Simulation summary

According to PBEsol, Pt5Au (space group P4/mmm) has a ΔEf of 0.02 eV atom⁻¹.